Calculated properties

HSE06 hybrid DFT predicts that As2BeMgP2Sn2 in P1 (+2% biaxial strain in the (001) plane) has a longest distance from Be to its first shell of neighbours of 2.336 Å and a strain normal to the (001) plane of -1.868 %.
r2SCAN meta-GGA gives BeZn2CdSeTe3 in Pm (at 4 GPa) a longest distance from Be to its first shell of neighbours of 2.443 Å and a change in volume of -6.446 %.
HSE06 hybrid DFT gives BeHg3S2Se2 in Fmm2 (-1% biaxial strain in the (001) plane) a longest distance from Be to its first shell of neighbours of 2.267 Å and a strain normal to the (001) plane of 1.269 %.
r2SCAN meta-GGA predicts that BeCdGeS3O in P1 (-1% biaxial strain in the (010) plane) has a longest distance from Be to its first shell of neighbours of 1.570 Å and a strain normal to the (010) plane of 0.802 %.